DFT results

We ran DFT-PBEsol on ZrAu4Ag (C2/m) and found that its mean distance from the Zr site to its 10 nearest neighbours is 2.877 Å.